Simulation summary

When an O vacancy near the Al<sub>2</sub>O<sub>3</sub>/Ga-terminated GaAs(001) interface (0.1 Å into the amorphous Al2O3 from interface 2, the lower cation-terminated (001) face of GaAs against Al2O3, at a site bonded to 1 Al + 2 Ga) is calculated with HISS (remark: one site in one model; a metastable level in HSE06; a lower structure may be missing; the same calculation in HSE06 missed its lab check), the +2/+1 CTL relative to the GaAs VBM is 0.71 eV.